DFT results

## cubic gold (space group Fm-3m), Ga replacing Au at the coherent twin interface with (111) twin plane
RPBE on rescaled r²SCAN geometries (VASP) results
remark: not checked against measurements
segregation energy at the site closest to the fault plane (negative = bound): -0.023 eV

## cassiterite (tin(IV) oxide), Bi substituting for Sn (BiSn), μ_tot(q = +1) = 0 μB, μ_tot(q = 0) = 1 μB
HISS results
remark: this method missed its lab check
(+/0) charge transition level above the VBM: 3.06 eV
donor ionization energy (+/0): 0.99 eV

## Cl diffusion along the Σ5 (210)[001] symmetric tilt grain boundary in fcc Ag
RPBE results
remark: the same calculation in r2SCAN missed its lab check
Arrhenius activation energy for diffusion along [001], including any point-defect formation term: 0.46 eV
Arrhenius activation energy for diffusion along [1-20], including any point-defect formation term: 0.55 eV

## Ga2O3 (amorphous), Ga atom (bonded to 5 O; 3.24 Å from the defect) at interstitial H (charge -1; as H on metal; nearest metals Ga at 1.5 Å, Ga at 2.5 Å, Ga at 2.8 Å, Ga at 3.0 Å and Ga at 3.2 Å)
r2SCAN results
remark: such values missed their lab check; a learned potential made the glass; usually not the lowest form at this charge; includes a lasting rearrangement of the glass
⁷¹Ga NMR quadrupolar coupling parameter C_Q: -18.9 MHz
electric field gradient asymmetry parameter: 0.65

## non-crystalline In–Ga–Zn oxide with [In]:[Ga]:[Zn] = 2:3:1, O atom (neighbours Ga at 1.83 Å (which has 4 O), Ga at 1.91 Å (5 O), Zn at 1.91 Å (4 O); 1.79 Å from the defect) at an O vacancy (charge +2; the missing O was bonded to 1 In, 1 Ga and 1 Zn; nearest metals Zn at 1.7 Å, Ga at 1.9 Å, In at 2.3 Å, Ga at 3.5 Å and Ga at 3.8 Å)
LAK on r²SCAN geometries results
remark: such values missed their lab check; a learned potential made the glass
¹⁷O quadrupolar coupling constant C_Q: 4.77 MHz
electric field gradient asymmetry parameter: 0.51

## reaction SiH3N(CH3)2* → N(CH3)2* + SiH3* on Si-terminated IrSi(011) (axes b < a < c) precovered with 19.1 Ir per nm², cell cross-section 1.57 nm^2
optB88-vdW//rev-vdW-DF2 results
remark: the same calculation in rev-vdW-DF2 missed its lab check on clean surfaces' barriers; only an estimate, as no saddle converged; a reactant or product has no intact minimum; further bonds break past the saddle
transition-state energy relative to the gas-phase reactant: -1.38 eV

## cubic titanium(IV) carbide (space group Fm-3m), In diffusing by the vacancy mechanism, substitutional on the C site, paired with V_C
r2SCAN results
remark: not checked against measurements
binding energy of the solute–vacancy pair (positive values mean binding): 0.11 eV

## adsorbate-free TiN(100), ordered monolayer of the phosphonic acid C11H23O3P (R-PO(OH)2 → RPO3H* + ½ H2, R = undec-10-enyl), 2-molecule cell, 4.48 molecules/nm²
r²SCAN+rVV10 on rev-vdW-DF2 geometries results
remark: not checked against measurements
reaction energy per molecule relative to the uncoated surface and gas-phase molecules (negative = favorable): -4.19 eV
work function of the unfunctionalized surface: 2.78 eV

## the reaction Rh(acac)(CO)2* → Rh(acac)(CO)* + CO* on Rh(111) precovered with 11.4 Al per nm², 1.57 nm² cell, acac: acetylacetonate
rev-vdW-DF2 results
remark: this method missed its lab check on clean surfaces' barriers; the layer has a lower arrangement that the search missed; the surface itself rearranges; the search may have missed a lower arrangement of the layer; it binds differently on the clean surface
difference in gas-referenced transition-state energy between the covered and clean surfaces (covered − clean): -0.40 eV

## ZrO2(001) (monoclinic, clean surface), etch step HCl(g) → Cl (on 2 Zr) + H (on 1 O), with the surface's O-Zr formed (HCl splitting its H-Cl bond, starting over Zr and O), supercell cross-section 1.07 nm²
r²SCAN+rVV10 results
remark: the surface is metastable, as it has a lower form; charges from the smooth valence density
Σq_Bader (gas-derived atoms, products adsorbed): -0.05 e

## polar orthorhombic ZrO2 (space group Pca2_1) with 3.12% of the cations replaced by Si and 3.12% by Ce, fully relaxed, one Zr30SiCeO64 special quasirandom structure (SQS), single-domain, x_1 along the long axis and x_3 along P, with P referenced to fluorite
r2SCAN results
remark: not checked against measurements
piezoelectric stress constant e33: -1.74 C/m²
piezoelectric stress constant e31: -2.14 C/m²
piezoelectric stress constant e32: -2.02 C/m²
piezoelectric stress constant e15: -0.41 C/m²
piezoelectric stress constant e24: 0.96 C/m²

## alpha-germanium, As-vacancy complex (AsGe–VGe), at the measured lattice, charge 0, spin 1/2, about Cs symmetry, nucleus: As with 3 Ge at 2.48 Å, part of the defect, 3.62 Å from the atom with the most spin
HSE06 results
remark: probably depends on the cell's size; sensitive to the k-mesh; rough, as it's sensitive to the k-mesh; the isotropic part lacks core polarization; in a test radical the isotropic part was over 25% off the all-electron value
isotropic part of the ⁷⁵As hyperfine interaction: 1.35 MHz
b(⁷⁵As) (anisotropic hf term, A∥ = a + 2b): -0.76 MHz

## cubic molybdenum (space group Im-3m), interstitial-interstitial B–C complex, 108-site supercell, B–C distance 1.64 Å, 3 shared host neighbors, B coordinated by 6 Mo and C by 6 Mo
PBEsol on rescaled r²SCAN geometries results
remark: not checked against measurements; the interaction reaches far, so further shells and periodic images may matter
binding energy of the complex (positive if association is favoured): 0.000 eV

## reaction Ti(CH3)2Cp2* → Ti(CH3)Cp2* + CH3* on Si-terminated C54-TiSi2(111) precovered with 3.9 N(CH3)2 per nm², cell cross-section 1.82 nm^2
harmonic transition-state theory on r²SCAN+rVV10//rev-vdW-DF2 results
remark: the same calculation in rev-vdW-DF2 missed its lab check on clean surfaces' barriers; the search may have missed a lower arrangement of the layer; may be too fast, as any rise to the separated fragments isn't counted
log10 of the rate constant of the forward reaction in s⁻¹ at 200 °C: 2.4
log10 of the rate constant of the forward reaction in s⁻¹ at 300 °C: 4.0
log10 of the rate constant of the forward reaction in s⁻¹ at 400 °C: 5.2
decadic logarithm of the reactive sticking coefficient at 300 °C in the absence of blocking by the layer: -8.5

## surface reaction AlHI2* → AlI2* + H* over θ-CuAl2(101) (Al/Cu termination)
rev-vdW-DF2 results
r(Al···H) of the scissile bond in the transition structure: 2.57 Å
imaginary frequency of the transition state (magnitude, rigid slab): 216 1/cm
q_ads(TS), net Bader charge: -0.30 e
ZPE correction to the forward barrier: -0.03 eV

## cubic Y2O3 (space group Ia-3), Al on Y's site, charge 0, C2 symmetry
HSE06 at r²SCAN's lattice results
mean separation of the defect's aluminum atom from 4 neighbouring oxygen atoms: 1.875 Å

## non-crystalline In–Ga–Zn oxide with [In]:[Ga]:[Zn] = 1:3:6, O atom (bonded to 2 Ga and 1 Zn; 3.76 Å from the defect) at interstitial H (charge -1; as a hydroxyl; nearest metals Zn at 2.4 Å, Ga at 2.4 Å, Zn at 2.5 Å, Zn at 2.6 Å and Ga at 2.6 Å)
HSE06 on r²SCAN geometries results
remark: such values missed their lab check; a learned potential made the glass; metals trap two of the electrons, and in HSE06 such forms are almost never as stable as charge +1; includes a lasting rearrangement of the glass
¹⁷O quadrupolar coupling constant C_Q: 6.26 MHz

## AlH(dmap) adsorbed on Ni(111), dmap: 1-dimethylamino-2-propoxide
r²SCAN+rVV10//rev-vdW-DF2 results
remark: the same calculation in rev-vdW-DF2 missed its lab check; some starts fell apart, so it may be short-lived
reaction energy of formation from solid aluminum and the gases CH4, H2O, NH3 and H2: 2.51 eV

## AlH(CH3)2* → AlH(CH3)* + CH3* on the Al/Ir-terminated IrAl(110) surface with 3.9 preadsorbed Al atoms/nm², cell cross-section 1.02 nm^2
rev-vdW-DF2 results
remark: this method missed its lab check on clean surfaces' barriers; the saddle is mainly another motion than the bond's breaking
transition-state energy relative to the gas-phase reactant: -1.12 eV

## amorphous In-Ga oxide (In:Ga = 1:1), O atom (neighbours Ga at 1.87 Å (which has 4 O), Ga at 1.99 Å (5 O), In at 2.06 Å (4 O); 3.91 Å from the defect) at an O vacancy (charge 0; the missing O was bonded to 3 Ga; nearest metals Ga at 1.4 Å, Ga at 1.9 Å, Ga at 2.3 Å, In at 3.4 Å and Ga at 3.7 Å)
LAK on r²SCAN geometries results
remark: such values missed their lab check; a learned potential made the glass
¹⁷O quadrupolar coupling constant C_Q: 4.97 MHz
electric field gradient asymmetry parameter: 0.36

## W-segregated Cu(111)/Ti(0001) coincidence interface, areal solute density 1/0.66 nm⁻², commensurate 4:3 surface cells, θ = 30°, ε(Ti) = -0.6%, -0.6%
r2SCAN results
remark: this method missed its lab check; an idealized interface, with no sites tried inside the Ti; the conductor would break within itself first
solute-induced change in the work of separation per solute atom in the Rice-Wang model, solute on the Cu side after fracture (negative = embrittling): 0.89 eV
solute-induced change in work of separation, with the solute on the Cu side after fracture: 0.21 J m-2

## aqueous conversion of [Ce(C2O4)(OH)(H2O)5]⁺ (square antiprismatic, singlet, ligand bound by 2 carboxyl O) to [Ce(C2O4)(OH)(H2O)4]⁺ (pentagonal bipyramidal, singlet, ligand bound by 2 carboxyl O), balanced by liquid water; ligand, in any protonation state: oxalate
r²SCAN-D4/SMD//B3LYP-D4 with no outer waters results
remark: not checked against measurements
ΔG°(25 °C): -1.4 kJ/mol

## clean GaN(10-10), reaction N2H4(g) → NH2* + NH2* (dissociative adsorption; NH2 goes to the Ga atom and NH2 to the N atom) at two top atoms that face each other across a trough (bare Ga and bare N), 1.32 nm² cell
r²SCAN+rVV10 results
remark: this method missed its lab check on barriers
energy barrier measured from the adsorbed state: 2.47 eV
ΔE‡ measured from the infinitely separated reactants: 0.29 eV
backward reaction barrier: 1.99 eV

## β-trisilicon tetranitride, vanadium substituting for Si, charge -1, spin 1, about Cs symmetry, nucleus: V with 4 N at 1.88 to 1.94 Å, part of the defect and with the most spin
r²SCAN on HSE06 geometries results
remark: transition-metal guests' couplings missed their lab check; the orbital term is left out, and may be large
Fermi contact contribution to the ⁵¹V hyperfine coupling: -56.8 MHz
⁵¹V anisotropic hyperfine coupling constant b (A∥ = A_iso + 2b): -16.8 MHz

## adsorbate-free RuAl(110), ordered monolayer of the thiol C12H10S (R-SH → RS* + ½ H2, R = biphenyl-4-yl)
rev-vdW-DF2 results
remark: this kind of calculation missed its lab check; r2SCAN+rVV10's magnetism here may be an artefact; at one density or more, a ring has leant over, and binds through its carbons
energetically most favourable coverage on a per-molecule basis, of 3.19 and 3.99: 3.19 molecules/nm²

## H/Si(100)-(2×1) at 1 ML coverage (one H on each dimerized Si), band of the rock of CH3 bonded to C (mixed with the bend of CH bonded to two C and Hf; the higher in wavenumber of 2 such; 2 modes per cell) at the reacting site after the step Si-H* + Hf(MeCp)2Me(OMe) → Si-Hf(MeCp)2(OMe)* + CH4, supercell cross-section 1.2 nm²
r²SCAN+rVV10 results
remark: not checked against measurements; the product may have lower forms
IR intensity per cell from the dynamic dipole normal to the surface: 5.4 km/mol

## amorphous phase of GeSe, one H2O molecule, single-cell bottleneck, center-to-nearest-atom distance 2.62 Å in the pristine glass, closest approach 2.33 Å between H and Se
transition-state theory on r²SCAN+rVV10 results
remark: not checked against measurements; a learned potential made the glass; may hold only below about 10^4 Pa; uncertain by an order of magnitude or more; a real film may be far more permeable
log₁₀[P/(mol m⁻¹ s⁻¹ Pa⁻¹)] (that cell, dilute gas, 25 °C): -16.6

## Ta2Si (space group I4/mcm), free-standing 0.78 nm thick (101) film, 12 atomic layers, both faces Ta-terminated and cut 0.34 Å above the next Si layer, 300 K, current along [1-1-1]
PBEsol + non-self-consistent spin-orbit coupling on rescaled r²SCAN geometries results
remark: not checked against measurements
width-normalized ballistic conductance at ΔEF = -0.2 eV: 3.06 G₀/nm
width-normalized ballistic conductance at ΔEF = -0.1 eV: 3.01 G₀/nm
width-normalized ballistic conductance at ΔEF = +0.1 eV: 3.41 G₀/nm
width-normalized ballistic conductance at ΔEF = +0.2 eV: 3.57 G₀/nm

## non-crystalline In–Ga–Zn oxide with [In]:[Ga]:[Zn] = 1:1:4, O atom (bonded to 1 Ga and 3 Zn; 3.09 Å from the defect) at an O vacancy (charge 0; the missing O was bonded to 4 Zn; nearest metals Zn at 1.6 Å, Zn at 1.9 Å, Zn at 1.9 Å, Zn at 3.0 Å and In at 3.6 Å)
r2SCAN results
remark: such values missed their lab check; a learned potential made the glass
¹⁷O quadrupolar coupling constant C_Q: 1.19 MHz
electric field gradient asymmetry parameter: 0.20

## 6-cation-layer rutile (P42/mnm) TiO2(110) slab in vacuum, 2×1 cell, bare, doped with 2 N for O and 1 O vacancy per 38 Å² cell, dopants in the middle layers
r²SCAN on r²SCAN+rVV10 geometries results
remark: not checked against measurements
nitrogen doping energy ΔE for film + NH3 → doped film + H2O: 2.909 eV per N
magnitude of the doping-induced change in the vacuum-level step: 0.20 eV

## surface reaction SiH2Cl2* → SiHCl2* + H* over CoSi(100) (Co/Si termination) at a Me-amd coverage of 3.2 per nm², 1.56 nm² cell, Me-amd: N,N'-dimethylacetamidinate
harmonic transition-state theory on r²SCAN+rVV10//rev-vdW-DF2 results
remark: the same calculation in rev-vdW-DF2 missed its lab check on clean surfaces' barriers; the layer has a lower arrangement that the search missed; any barrier to entering the layer is left out; only an estimate, as no saddle converged; the slab's lower magnetic state isn't used
decadic logarithm of the reactive sticking coefficient at 300 °C in the absence of blocking by the layer: 0.0

## H interstitial near the interface of fully strained Al0.25Ga0.75As on GaAs(001), 5.7 Å into the GaAs from interface 1, bonded to 1 As + 1 Ga at charge +1, bonded to 1 Ga at charge -1, Fermi level at the VBM of GaAs, against H2 molecules
HSE06 results
remark: one site in one model; not checked against measurements
defect formation energy in charge state +1: 0.82 eV
defect formation energy in charge state 0: 2.05 eV